Calculations on an In atom (bonded to 5 O; 3.32 Å from the defect) at an O vacancy (charge 0; the missing O was bonded to 2 Ga and 1 Zn; nearest metals Ga at 1.4 Å, Ga at 1.6 Å, Zn at 2.2 Å, Ga at 3.3 Å and In at 3.3 Å) in low-density amorphous InGaZnO4 (5.24 g/cm³) with DFT-r2SCAN (remark: such values missed their lab check, which had only other elements; a learned potential made the glass) yield a ¹¹⁵In NQCC (C_Q) of 256 MHz and an electric-field-gradient (EFG) asymmetry η of 0.85.